With DFT-PBEsol, we obtain for ScTiSnN (No. 164) a formation energy from the elements of -1.32 eV/atom.